Computed values

At the GGA-PBEsol level, Co8SiGe3 (Pm) shows a calculated band gap of 0.0 eV. According to r²SCAN+rVV10, a Br dopant on a Se site (site 4 of 4) in TaMo3Se8 (P-6m2) (1 of 24 replaced) has a density of states within about 0.4 eV of the Fermi level of 0.361 states/eV per atom. At the GGA-PBEsol level, Cd substituting for Au in MgScPtAu (F-43m) (1 in 16) shows a density of states within about 0.4 eV of the Fermi level of 0.492 states/eV per atom. According to r²SCAN, Al5As2Sb3 (Cm) has a lattice constant a of 7.302 Å, a lattice constant b of 21.19 Å and a lattice constant c of 4.224 Å. At the HISS level, a (100) film of ScNiC2 (about 8 Å thick, with Cu for the outermost Ni) shows a net moment of 0.1 μB/atom. At the r²SCAN+D3(BJ)-ATM level, a neutral P vacancy in SbP (R3m) (32-atom cell, Sb-rich) (remark: doubtful) shows a defect formation energy of 1.6 eV. At the HSE06 level, Sc2Ag2Ti2Se7S (Cm) (remark: doubtful: it includes the strain energy of another functional's geometry) shows an energy of formation of -1.3 eV/atom. At the r²SCAN level, a neutral Rb vacancy in RbKBrI (P4/mmm) (32-atom cell) (remark: doubtful: the moment doesn't fit the electron count, so bands are partly filled on this k-mesh) shows a net spin moment of the cell of 0.762 μB and a largest spin moment on one atom of 0.100 μB. At the OFR2 level, a neutral Hf-on-Ta antisite defect (site 1 of 5) in HfTa7C8 (P2/m) (32 atoms per supercell, pure elements as reference) (remark: doubtful: it includes the strain energy of another functional's geometry) shows a defect formation energy of -1.1 eV. At the vdW-DF-cx level, hexagonal NiSe (P63/mmc) shows a density of states within about 0.4 eV of the Fermi level of 0.735 states/eV per atom. At the LDA level, the (110) surface of TiSe (Pnma) (4.5 Å film) shows a work function of 4.2 eV. According to r²SCAN+SOC, the (001) surface of Sc3Ga2N5 (Immm) (7.7 Å film) (remark: doubtful: it includes the strain energy of another functional's geometry) has a surface energy of 2.8 J/m2.